DFT results

Within r2SCAN+rVV10 on rescaled PBEsol geometries, the step along [-12-10] (that of faces tilted towards (0001)) on the (10-11) surface of Ru (space group P63/mmc) (unreconstructed, terrace ending in a close pair of planes, one layer high, from the vicinal (20-23) surface with terraces 10.8 Å wide, lowest-energy edge termination in PBEsol, whose least coordinated atom is Ru with 7 neighbours) (remark: such dipoles came out smaller than the few measured ones) is found to have a step dipole per period along the edge (positive values lower the work function) of 0.182 D.

The reaction N-H* + Hf(NEtMe)4 → N-Hf(NEtMe)3* + HNEtMe (first ligand exchange) on 2×1-reconstructed Si(100) with NH2 and H sharing each dimer and no alternation of the NH2 side along the row (slab model with a 1.18 nm² lateral cell) was studied in r2SCAN+rVV10 (remark: crowded by its periodic images), where its d(H–N) at the TS (bond formed) equals 1.35 Å, its d(Hf–N) at the TS (bond formed) equals 2.43 Å, its TS bond length of the N–H bond that is cleaved equals 1.27 Å, its TS bond length of the Hf–N bond that is cleaved equals 2.24 Å and its lower bound on the TS imaginary frequency equals 1107 cm^-1.

an isolated pair of neutral Ne and Co atoms (lowest electronic state found, relative to the separate atoms) was studied in scalar-relativistic Hartree-Fock (remark: not checked against measurements), where its interaction potential at an internuclear distance of 1 Å equals 47.46 eV, its interaction potential at an internuclear distance of 1.1 Å equals 30.46 eV, its interaction potential at an internuclear distance of 1.2 Å equals 19.47 eV, its interaction potential at an internuclear distance of 1.3 Å equals 12.34 eV, its interaction potential at an internuclear distance of 1.4 Å equals 8.006 eV and its interaction potential at an internuclear distance of 1.5 Å equals 5.357 eV.

A Zn atom (bonded to 4 O and 1 H; to 4 O without the defect; 2.24 Å from the defect) at interstitial H (charge -1; as H on metal; nearest metals Zn at 1.6 Å, Ga at 2.0 Å, Zn at 2.2 Å, Zn at 2.8 Å and Ga at 2.9 Å) in amorphous InGaZnO4 (cooled at 3 K/ps) was studied in r2SCAN (remark: not checked against measurements; a learned potential made the glass; usually not the lowest form at this charge; without the cell's charged background, about 0.2 eV higher per unit of positive charge; with the core hole its sign may differ), where its initial-state Zn 1s core-level binding energy shift relative to the Zn average in the defect-free film equals 0.40 eV and its initial-state ΔBE(Zn 1s) vs. the same atom without the defect equals 0.04 eV.

Within r2SCAN+rVV10, wurtzite GaN with Be on 12.5% of the cation sites and compensating vacancies on 4.17% of the N sites (stress-free, one quasi-random Ga42Be6N46 cell, single domain) (remark: not checked against measurements) is found to have a piezoelectric coefficient e33 of 0.74 C/m2, a piezoelectric coefficient e31 of -0.42 C/m2, a piezoelectric coefficient e15 of -0.28 C/m2 and an e31,eff of a substrate-clamped thin film of -0.61 C/m2.

the aqueous equilibrium C4H4O4 ⇌ C4H3O4⁻ + H⁺ (ligand, in any protonation state: maleate) was studied in PBE0-D3(BJ)/SMD//B3LYP-D4 with 12 explicit outer waters (remark: the method's mean absolute error on like measurements is 1.6 log units), where its acid ionization constant (pK_a) at 25 °C equals 1.1.

Within r2SCAN+rVV10, initially bare monoclinic ZrO2(-111), after adsorbing 10.5 HCl per nm² (1.33 nm² cell) (remark: a rebuilt layer, which a real surface needn't reach; from a provisional projection) is found to have a mean ICOHP of the intact O–Zr back bonds before modification, for surface O bonded to 1 H of the added atoms of -3.96 eV and a mean ICOHP per intact O–Zr back bond in the modified surface, surface O carrying 1 added H of -2.94 eV.

an isolated neutral Ga–Lu atom pair (lowest unrestricted SCF solution located) was studied in scalar-relativistic r2SCAN, where its net number of unpaired spins at a separation of 1.5 Å equals 2, its net number of unpaired spins at a separation of 1.6 Å equals 2, its net number of unpaired spins at a separation of 1.8 Å equals 2 and its net number of unpaired spins at a separation of 2.4 Å equals 2.